DFT results

| formula | case | theory | remark | E_rem, lowest value among the sites found, any ligands sourced from the surface [eV] |
|---|---|---|---|---|
| (2×1) Ge(100) with H on every dimer atom, one each, after 1.6 nm⁻² of the H is displaced by Br | removal of one surface atom as GeBr2(g), 1.28 nm² surface cell | RPBE//r2SCAN+rVV10 | not checked against measurements; an upper bound | 3.26 |